## ZrTaVO6 (space group P4_2nm)
r2SCAN+U results
bulk modulus: 223 GPa